Mg₃CdZn₂O₆ (No. 8), neutral Cd-on-Zn antisite defect (site 1 of 2), simulation box of 36 atoms | PBE | mean outward shift of the defect site's first shell of neighbours 0.178 Å | largest shift of a host atom 0.203 Å
Co₄NiPt₃B₄ (No. 38) | PBE (remark: doubtful: the average over energy may be far from the value at the Fermi level itself, and can even change the other way) | density of states within about 0.4 eV of the Fermi level 0.766 states/eV per atom | spin polarisation near the Fermi level -39.51 %
zinc-blende NbN (F-43m), (110) surface, 13.5 Å film | r2SCAN | surface energy 0.3 J/m2
bcc elemental thallium, (111) surface plane, 16.1-Å-thick slab | PBE | work function 3.6 eV [measured: Tl (β, Im-3m): work function = 3.78 eV (polycrystal, 533 K, photoemission)]
GeSnSiN₄ (No. 24) | PBEsol | volume 12 Å³/atom
ordered HgSe₀.₅Te₀.₅ (No. 26), (110) surface plane, 7.7-Å-thick slab | PBE+D4 (remark: doubtful: it includes the strain energy of another functional's geometry) | surface energy 0.2 J/m2
FeCo₄ (No. 12), (100) surface plane, 3.6-Å-thick slab | PBEsol | mean distance to the nearest neighbour 2.350 Å | distance between the film's outermost nuclei 2.591 Å | shortest distance between two atoms 2.340 Å
Ge6STe5 (P1), Cu substituting for Ge (site 4 of 6), 1 in 12 | AM05 | calculated widest gap near the Fermi level 0.289 eV | calculated gap between filled and empty levels 0.000 eV
ε-gallium monoselenide, ultrathin sheet, 3L | MS2 | electron affinity 3.8 eV [measured: GaSe (phase not stated): electron affinity = 3.35 eV]
HfGeSi₄N₈ (No. 82), neutral Si monovacancy, supercell size: 28 atoms, reference: pure elements | SevenNet-0 (machine-learned potential) | formation energy 9.7 eV
AuAg (No. 166), (101̄0) surface plane, 5.9-Å-thick slab | EAM (force field) | surface energy 1.1 J/m2
CoNiSi₄, (100) thin film, roughly 8 Å in thickness, a {110} face of the cubic parent, outermost cobalt substituted with platinum | LDA | density of states within about 0.2 eV of the Fermi level 0.150 states/eV per atom
aluminium arsenide (AlAs), (001) thin film, t ≈ 8 Å, outermost Al atoms replaced with Ga | LDA | density of states within about 0.2 eV of the Fermi level 0.454 states/eV per atom
hexagonal La2O2S (P-3m1), (11-20) surface, 10.2 Å film | PBE0@PBE | calculated smallest direct gap 4.536 eV
ordered Hf₀.₅Ti₀.₅N (No. 59) | PBEsol | formation energy -1.9 eV/atom
niobium(IV) sulfide (NbS₂) (No. 136), (101) surface plane, 8.7-Å-thick slab | PET-OMAD-S (machine-learned potential) | surface energy 0.6 J/m2